## HfTi2N3 [Immm], neutral N vacancy (site 1 of 2), 30-atom cell, from the pure elements
DFT-PBE results
E_f: 2.60 eV

## SiGe [P3m1, #156], neutral silicon monovacancy (V_{Si}), 36-atom supercell, Si-rich conditions
DFT-PBE results
remark: doubtful
E_f: 2.17 eV

## fluorite-type NbH2 [Fm-3m], neutral Nb vacancy, 24-atom cell, Nb-rich
DFT (LDA) results
remark: doubtful: it includes the strain energy of another functional's geometry
E_f: 2.35 eV

## Mo₂SBr₂ [Cmcm, #63], neutral sulfur self-interstitial (Sᵢ), pure-element reservoirs, 30-atom supercell
rVV10 results
E_f: 0.87 eV

## antifluorite K₂S, neutral potassium self-interstitial (Kᵢ), 24-atom supercell, K-rich conditions
MACE-MPA-0 (machine-learned potential) results
E_f: 0.61 eV

## Ni₃PtSi₄ [Pmc2₁, #26], neutral nickel monovacancy (V_{Ni}) (site 1 of 3), pure-element reservoirs, 32-atom supercell
PET-OMat-S (machine-learned potential) results
E_f: 1.96 eV

## WMoS2Te2 [P-6m2], neutral Cu interstitial, 24-atom cell, from the pure elements
PET-MAD-S 1.6 (machine-learned potential) results
remark: doubtful: it includes the strain energy of another functional's geometry
E_f: 1.59 eV

## Y2ScInN4 [C2/m], neutral Cu interstitial, 32-atom cell, from the pure elements
MACE-MPA-0 (machine-learned potential) results
E_f: 4.01 eV

## MgNiO2 [R-3m], neutral H interstitial, 28-atom cell, from the pure elements
DFT-PBEsol results
E_f: 1.38 eV

## Ca₂NF [R3̄m, #166], neutral calcium monovacancy (V_{Ca}), pure-element reservoirs, 28-atom supercell
SevenNet-0 (machine-learned potential) results
E_f: 4.12 eV

## Ga₇PAs₅Sb [Cm, #8], neutral antimony self-interstitial (Sbᵢ), pure-element reservoirs, 42-atom supercell
DFT (LDA) results
remark: doubtful: it includes the strain energy of another functional's geometry
E_f: 3.24 eV

## PbMg₂ [P3̄m1, #164], neutral magnesium antisite on the lead site (Mg_{Pb}), 27-atom supercell, Mg-rich conditions
PET-MAD-S 1.6 (machine-learned potential) results
E_f: -0.04 eV

## GaTa₂Sc₂As [F222, #22], neutral scandium antisite on the gallium site (Sc_{Ga}), pure-element reservoirs, 36-atom supercell
SevenNet-l3i5 (machine-learned potential) results
E_f: 2.35 eV

## RuBr₃ [P6₃/mcm, #193], neutral hydrogen interstitial defect (Hᵢ), 24-atom supercell, Ru-rich conditions
PBE+D3(BJ) results
E_f: 0.51 eV

## SbVC2 [R3m], neutral V-on-Sb antisite, 28-atom cell, from the pure elements
MACE-MPA-0 (machine-learned potential) results
remark: doubtful: it relaxed to a cell whose proportions differ from the given one's by over 8%
E_f: -1.93 eV

## WC-type MoC, neutral molybdenum monovacancy (V_{Mo}), 36-atom supercell, C-rich conditions
DFT-PBE results
E_f: 5.44 eV

## WMo2Pt6 [C2/m], neutral Pt vacancy (next to 5 Mo and 7 Pt), 27-atom cell, from the pure elements
DFT-PBEsol results
E_f: 2.56 eV

## W, neutral single vacancy (V_{W}), pure-element reservoirs, 32-atom supercell
spline MEAM (force field) results
E_f: 3.21 eV
observed: W (Im-3m): vacancy formation energy = 3.67 eV (quenched-in resistivity)

## CuZrSiAs [P4/nmm, #129], neutral zirconium antisite on the silicon site (Zr_{Si}), pure-element reservoirs, 32-atom supercell
MACE-MPA-0 (machine-learned potential) results
E_f: 2.17 eV

## L12 Cu₃Au, neutral gold antisite on the copper site (Au_{Cu}), 32-atom supercell, Cu-rich conditions
MACE-MPA-0 (machine-learned potential) results
E_f: 0.29 eV

## NiPdSi₄ [R3̄m, #166], neutral palladium antisite on the nickel site (Pd_{Ni}), pure-element reservoirs, 24-atom supercell
PET-OMat-S (machine-learned potential) results
remark: doubtful: it relaxed to a cell whose proportions differ from the given one's by over 8%
E_f: 0.47 eV

## WMo3STe7 [P3m1], neutral Mo vacancy (site 3 of 3), 36-atom cell, from the pure elements
SevenNet-l3i5 (machine-learned potential) results
remark: doubtful: it includes the strain energy of another functional's geometry
E_f: 1.82 eV

## AlInO₃ [C2/m, #12], neutral oxygen monovacancy (V_{O}) (site 1 of 3), pure-element reservoirs, 30-atom supercell
DFT-PBEsol results
E_f: 4.70 eV

## Hf₂SSe₂Te [P3m1, #156], neutral hafnium self-interstitial (Hfᵢ), +1.2% biaxial strain in the (0001) plane of the ordered structure, 24-atom supercell, referenced to the pure elements
PBE+D3(BJ) results
E_f: -1.14 eV